Calculated properties

monoclinic GdNbO4 [C2/c], +1% uniaxial strain along [010] by PBE0 => net magnetization 1.17 μB/atom
rhombohedral BaVF6 [R-3] by GGA-PBEsol => formation energy -3.32 eV per atom